| formula | symmetry | system | theory | result |
|---|---|---|---|---|
| zinc-blende GaAs | F-43m | Sn on Ga's site next to a vacancy of Ga, charge -2, atom: As with 3 Ga at 2.41 to 2.43 Å, 2.2 Å from the defect | r²SCAN | As Bader charge q (ground state) -0.52 e; shift in the QTAIM atomic charge of As from its value in the defect-free crystal 0.15 e |
| alpha-quartz SiO2 | P3221, no. 154 | O-site As, charge -1, atom: As with 2 Si at 2.18 to 2.19 Å, part of the defect | r²SCAN | As Bader charge q (ground state) -1.45 e |
| GaN (gallium nitride) | P63mc, no. 186 | As on Ga's site at the prismatic stacking fault on (11-20), 1/2[1-101] shift, net charge 0 in units of the elementary charge | r²SCAN | Bader charge on As at the site closest to the fault plane 1.33 e; d_min(As–X) at the site nearest the fault plane, X = any neighboring atom 1.963 angstrom; net atomic charge of As from Bader analysis, far from the fault 1.34 e; shortest bond length of As in the bulk-like region away from the fault 1.969 angstrom; ΔV_rel at a site remote from the fault plane 6.7 Å3 |